DFT results

Q: What does r²SCAN+D3(BJ) give for Al2C (P63/mmc, no. 194) (remark: without LO-TO splitting)?
A: The maximum zone-center phonon frequency (no LO-TO splitting) is 688 cm^-1.